Calculated properties

At the r2SCAN with spin–orbit coupling level, Cs2ScBr5 in I4mm, no. 107 shows a r2SCAN-calculated gap including spin-orbit effects of 3.80 eV.

According to r2SCAN, MgNi4Ag in F-43m, no. 216 has a mean atoms-in-molecules (AIM) charge on Mg of 1.63 e, a mean atoms-in-molecules (AIM) charge on Ni of -0.34 e and a mean atoms-in-molecules (AIM) charge on Ag of -0.26 e.

According to r2SCAN, ScNiIrAl in F-43m, no. 216 has a σ_abs/V for a small spherical nanoparticle in water at λ = 400–700 nm of 19 μm²/μm³ and a σ_abs/V for a small spherical nanoparticle in water at λ = 700–1350 nm of 7.4 μm²/μm³.

At the r2SCAN level, CeCoPH in P4/nmm, no. 129 shows a real part ε1 of the complex permittivity for 633 nm light of 6.9 and an absorptive part ε2 of the complex permittivity for 633 nm light of 20.